crystal	space group	functional	bulk modulus [GPa]
half-Heusler PtHfGe	F-43m, no. 216	DFT-PBEsol	164